First-principles data

the VRh2Ga (100) surface (No. 139) (3.9 Å thick film) was studied in HSE06, where its magnetic moment equals 0.4 μB/atom.
Within HISS, Fe2Co3Pt2 (No. 12) is found to have a magnetic moment of 2.0 μB/atom.